Calculated properties

We ran ωB97M-V//r2SCAN+rVV10 with a CCSD(T) cluster correction on the reaction Si-H* + SiMe3(OEt) → Si-SiMe3* + EtOH (ligand exchange on a hydrogen-ended surface) on dimerized Si(100)-(2×1), θ(H) = 1 ML, one H on every dimer atom (periodic surface cell, 1.18 nm²) (remark: not checked against measurements) and found that its adsorption energy before reaction (negative if bound) is -0.47 eV, its reaction energy (from the separated reactants to the separated products) is 0.64 eV, its reaction energy (from the separated reactants to the adsorbed products, before desorption) is 0.25 eV and its desorption energy of the gaseous product is 0.39 eV. We ran ωB97M-V//r2SCAN+rVV10 with a CCSD(T) cluster correction on the reaction SiCl2(g) + Cl* → SiCl3* (insertion in a surface bond) at a surface Si atom on Cl-passivated Si0.5Ge0.5(001)-(2×1) strained to the Si lattice constant (−2.0%) (periodic surface cell, 2.36 nm²) (remark: not checked against measurements; one random arrangement of the alloy) and found that its adsorption energy before reaction (negative if bound) is -0.32 eV and its reaction energy (from the separated reactants to the product) is -1.66 eV. When the reaction O-SiH(NMe2)2* + H2O2 → O-Si(NMe2)2(OH)* + H2O (oxidant's insertion; following O-H* + SiH(NMe2)3 → O-SiH(NMe2)2* + HNMe2; the grafted Si is bonded to one O of the surface) on α-cristobalite SiO2(101) with 4.9 single silanols per nm² (1.63 nm² cell) is calculated with RPBE//r2SCAN+rVV10 (remark: not checked against measurements), the adsorption energy before reaction (negative if bound) is -0.16 eV, the reaction energy (from the separated reactants to the separated products) is -4.28 eV, the reaction energy (from the separated reactants to the separated products, at the best site found) is -4.42 eV, the reaction energy (from the separated reactants to the adsorbed products, before desorption) is -4.60 eV and the desorption energy of the gaseous product is 0.32 eV. When the etch step (*N)2(*NH)Si(CH3) + H2O(g) → (*N)2Si(CH3)(OH)···*NH2 (H2O adding across the Si-N back bond (to *NH)) on β-Si3N4(0001) slab capped with 6.0 NH2/nm² and 6.0 NH/nm² (supercell cross-section 1.50 nm²) is calculated with HSE06-D3(BJ)//r2SCAN+rVV10 with a ωB97M-V cluster correction (remark: not checked against measurements), the adsorption energy before reaction (negative if bound) is -0.48 eV and the reaction energy (from the separated reactants to the product) is 1.16 eV. When the ligand transfer F* + Hacac → acac* + HF, which hands acac to a top Hf atom (originally bonded to 6 F) on amorphous HfF4 (a-HfF4) (1.39 nm^2 surface supercell) is calculated with HSE06-D3(BJ)//r2SCAN+rVV10 (remark: not checked against measurements; one site of one small amorphous model), the adsorption energy before reaction (negative if bound) is -1.69 eV, the reaction energy (from the separated reactants to the separated products) is -0.82 eV, the reaction energy (from the separated reactants to the adsorbed products, before desorption) is -1.03 eV, the desorption energy of the gaseous product is 0.21 eV and the reaction energy (from the separated reactants to the separated products, in the surface's lowest form found) is -0.99 eV. When the ligand transfer F* + Al(CH3)3 → CH3* + AlF(CH3)2, which hands CH3 to a top Hf atom (originally bonded to 5 F and 1 O) on non-crystalline HfO2 with 6.7 F atoms per square nanometre (1.19 nm^2 surface supercell) is calculated with rev-vdW-DF2//r2SCAN+rVV10 (remark: not checked against measurements; one patch of a glass that a learned potential made; the surface is metastable, as it has a lower form), the adsorption energy before reaction (negative if bound) is -0.96 eV, the reaction energy (from the separated reactants to the separated products) is 0.17 eV, the reaction energy (from the separated reactants to the adsorbed products, before desorption) is -1.21 eV and the desorption energy of the gaseous product is 1.37 eV. When the ligand transfer F* + Hhfac → hfac* + HF, which hands hfac to a top Al atom (originally bonded to 3 O and 3 F) on (0001) surface of fluorinated α-Al2O3, 15.3 F atoms/nm² (1.37 nm^2 surface supercell) is calculated with RPBE//r2SCAN+rVV10 (remark: not checked against measurements), the adsorption energy before reaction (negative if bound) is 0.33 eV and the reaction energy (from the separated reactants to the separated products, in the surface's lowest form found) is 2.75 eV. When the reaction SiH4(g) + H* → SiH3* + H2(g) (exchange with a surface group; the molecule's Si atom gives one of its own H atoms to the leaving group, and takes the surface's) at a surface Si atom on hydrogen-covered 4H-SiC(0001) (periodic surface cell, 0.98 nm²) is calculated with HSE06-D3(BJ)//r2SCAN+rVV10 (remark: not checked against measurements), the adsorption energy before reaction (negative if bound) is -0.21 eV, the reaction energy (from the separated reactants to the separated products) is 1.66 eV, the reaction energy (from the separated reactants to the adsorbed products, before desorption) is 1.60 eV and the desorption energy of the gaseous product is 0.06 eV. We ran HSE06-D3(BJ)//r2SCAN+rVV10 on the etch step (*Ge)2(*GeCl)GeCl + H2O(g) → (*Ge)2(*GeCl)Ge(OH) + HCl(g) (H2O replacing Cl) on Ge(100)-(2×1), with one Cl on each dimer atom (1.28 nm² cell) (remark: not checked against measurements) and found that its adsorption energy before reaction (negative if bound) is -0.50 eV, its reaction energy (from the separated reactants to the separated products) is 0.65 eV, its reaction energy (from the separated reactants to the adsorbed products, before desorption) is 0.37 eV and its desorption energy of the gaseous product is 0.28 eV.